Computed values

antiparallel bilayer of Bi2Se3 on InSe midway between AbbA BaCbA and AbbA CbAcB stacking, sites lettered from the bottom, anions in capitals, strained to a common lattice; r2SCAN+rVV10 (remark: not checked against measurements); energy relative to AbbA BaCbA stacking: 17.26 meV per unit cell; interlayer spacing between the facing atomic planes: 3.162 Å; electrostatic potential step (vacuum above minus below): -2.3 mV